Calculated properties

| Crystal | System | Functional | Remark | Result |
|---|---|---|---|---|
| symmetric Σ9 (221)[1-10] tilt boundary with S-for-Al substitution in NiAl (CsCl prototype) | number of solute atoms per unit GB area = 4.06 nm⁻² | PBEsol + Landauer transport | the same calculation in r2SCAN missed its lab check on pure metals' clean boundaries; a lower structure may exist; the solute changed the boundary's structure; may not be converged | increase in resistance-area product over the clean boundary 0.14 fΩ m²; Sharvin-corrected specific resistance 1.20 fΩ m²; mean electron reflection probability 56.1 %; ballistic Landauer conductance per unit area 0.4666 ×10¹⁵ S/m² |
| (CH3)3CNH2/Rh(111) adsorption system | - | rev-vdW-DF2 | - | adsorption-induced change in zero-point energy 0.03 eV; Bader charge on the adsorbate (net) 0.18 e; Δφ on adsorption at 1.01 nm² per adsorbate -1.31 eV; top harmonic vibrational frequency of the adsorbed species 3338 1/cm |